MnIrAs in F-43m, cubic was studied in r²SCAN, where its volume per atom equals 17 Å³/atom.

Within r²SCAN, V5Os3B12 in P-6m2, hexagonal is found to have a formation energy of -0.6 eV per atom.

RbSmGaH7 in P-1, triclinic was studied in r²SCAN, where its formation energy equals -0.4 eV per atom.

Within HSE06, RaBiO3 in R-3, rhombohedral is found to have a computed electronic band gap of 0.5 eV.